According to r2SCAN, a HfMoN2(11-20) slab in P-6m2, #187 (film thickness 9.1 Å) (remark: doubtful: it includes the strain energy of another functional's geometry) has a surface energy of 1.54 J/m².
At the PBEsol level, substitutional antimony (SbSe) in trigonal selenium in P3_221, #154 (biaxial ε∥ = +1.6% on (0001), 3.7% Sb) shows a lattice constant a of 4.123 Å, a lattice constant c of 5.090 Å, a mean distance from the doped site to its 2 nearest neighbours of 2.671 Å and a change in volume per atom of 0.424 %.
According to HSE06, the (100) surface of α-cristobalite SiO2 in P41212 (7.6 Å film) has an electron affinity of 2.02 eV. When SiO2 (amorphous) is measured, the electron affinity is 0.9 eV (298 K).
According to PET-MAD-S 1.6 (machine-learned potential), Hf2ZrSnS8 in C2/m, #12 has a formation energy of -1.48 eV per atom.
At the LDA level, a sheet of W3MoS8 in Cm (1 layer) shows an electron effective mass of 0.40 electron masses.
At the PBE level, the (111) surface of W in Im-3m (10.1 Å film) shows a mean distance to the nearest neighbour of 2.612 Å, a distance between the film's outermost nuclei of 8.639 Å and a shortest distance between two atoms of 2.495 Å.
At the PBE level, the (11-20) surface of Ti2Pt2GeSi in R3m (4.2 Å film) (remark: doubtful: it includes the strain energy of another functional's geometry) shows a surface energy of 1.92 J/m².
According to HSE06, a lead metaantimonate(11-20) slab in P-31m, #162 (film thickness 5.4 Å) has a calculated smallest direct gap of 3.921 eV.
At the PBE+D3(BJ) level, W4S3Se5 in P3m1, #156 shows a lattice constant a of 3.229 Å and a lattice constant c of 25.07 Å.
At the PBE level, a CuPt-ordered AlGaAs2(11-20) slab in R3m, #160 (film thickness 12.2 Å) shows an ionization energy of 5.13 eV.
According to r2SCAN, Ga substituting for Sn in a sheet of SnSb2Te4 (1 in 4) (remark: doubtful: it includes the strain energy of another functional's geometry) has a substitution energy of 0.49 eV.
According to PBEsol, PdRuSi in P-62m, #189 has a lattice constant a of 6.242 Å, a lattice constant c of 3.671 Å, a density of 9.475 g/cm³, a mean distance to the nearest neighbour of 2.406 Å and a mean distance from Ru to its 4 nearest neighbours of 2.397 Å.
According to PBE, B2NP in R3m, #160 has an elastic constant C13 of 71.26 GPa, an elastic constant C33 of 597.4 GPa, an elastic constant C44 of 179.7 GPa, a Poisson's ratio (Hill average) of 0.167, a Vickers hardness (empirical estimate) of 27.56 GPa and a longitudinal speed of sound in a polycrystal of 12.10 km/s.
According to HSE06, an Ag2LiCl2Br(11-20) slab in P3m1, #156 (film thickness 5.8 Å) has an ionization energy of 7.20 eV.
At the LDA level, PbSnSSe in R3m, #160 shows a volume of 25.0 Å³ per atom.
At the PBEsol level, SnGeSi2O8 in Immm, #71 shows a lattice constant a of 5.751 Å, a lattice constant b of 6.152 Å and a lattice constant c of 6.313 Å.